At the DFT-LDA level, Pb$_{4}$S$_{2}$SeTe in Pm, monoclinic shows a wavenumber of the lowest-lying optical phonon at the Brillouin zone centre (negative if imaginary) of 21.41 1/cm.

At the RPBE level, half-Heusler HfNiSi (+1.5% uniaxial strain along [001]) shows a wavenumber of the lowest-lying optical phonon at the Brillouin zone centre (negative if imaginary) of 228.0 1/cm.

At the PET-OMAD-S (machine-learned potential) level, Pb$_{5}$SiSn$_{2}$ in R3m, rhombohedral shows a wavenumber of the lowest-lying optical phonon at the Brillouin zone centre (negative if imaginary) of 15.31 1/cm.

At the PET-MAD-S 1.6 (machine-learned potential) level, Bi$_{2}$GeSe$_{2}$Te$_{2}$ in I$\bar{4}$m2, tetragonal shows a wavenumber of the lowest-lying optical phonon at the Brillouin zone centre (negative if imaginary) of -127.2 1/cm.

At the SevenNet-l3i5 (machine-learned potential) level, Ge$_{3}$Si$_{5}$Sn$_{4}$ in Cm, monoclinic shows a wavenumber of the lowest-lying optical phonon at the Brillouin zone centre (negative if imaginary) of 39.88 1/cm.

According to MACE-MPA-0 (machine-learned potential), Ti2Cd in I4/mmm has a wavenumber of the lowest-lying optical phonon at the Brillouin zone centre (negative if imaginary) of 106.2 1/cm.

According to SevenNet-0 (machine-learned potential), Ba2SrZr3O9 in Cmmm has a wavenumber of the lowest-lying optical phonon at the Brillouin zone centre (negative if imaginary) of -66.21 1/cm.

At the PET-OMAD-S (machine-learned potential) level, tetragonal tungsten silicide in I4/mmm, tetragonal (-0.75% uniaxial strain along [100]) shows a wavenumber of the lowest-lying optical phonon at the Brillouin zone centre (negative if imaginary) of 260.2 1/cm.

According to BLYP, SiGe in P-3m1 has a wavenumber of the lowest-lying optical phonon at the Brillouin zone centre (negative if imaginary) of 84.14 1/cm.

At the PET-OMat-S (machine-learned potential) level, cubic vanadium(IV) carbide (-1% biaxial strain in the (001) plane) shows a wavenumber of the lowest-lying optical phonon at the Brillouin zone centre (negative if imaginary) of 559.8 1/cm.

According to MACE-MPA-0 (machine-learned potential), MgMnO$_{2}$ in R$\bar{3}$m, rhombohedral (remark: not the ground state) has a wavenumber of the lowest-lying optical phonon at the Brillouin zone centre (negative if imaginary) of 164.8 1/cm.

At the DFT (PBE) level, AsIn$_{4}$N$_{3}$ in P$\bar{4}$3m, cubic (+0.75% uniaxial strain along [111]) shows a wavenumber of the lowest-lying optical phonon at the Brillouin zone centre (negative if imaginary) of 82.27 1/cm.